1. Rb2TiBrCl5 in I4mm: HSE06 hybrid DFT (remark: doubtful: it includes the strain energy of another functional's geometry) enthalpy of mixing ΔH_mix from the Fm3̄m end members Rb₂TiBr₆ and Rb₂TiCl₆ 1.749 meV atom⁻¹